LAK gives Pd6Sc2B (Fm-3m) (remark: doubtful: it includes the strain energy of another functional's geometry) a formation energy from the elements of -0.67 eV per atom. HSE06 hybrid DFT predicts that ordered Rb0.5K0.5P3 (P4/nbm) has a formation energy from the elements of 0.12 eV per atom. vdW-DF predicts that C14H14NiO16 (P-1) has a formation energy from the elements of -0.80 eV per atom. DFT (PBEsol) predicts that RuTiZrBa3O9 (Amm2) has a formation energy from the elements of -2.83 eV per atom.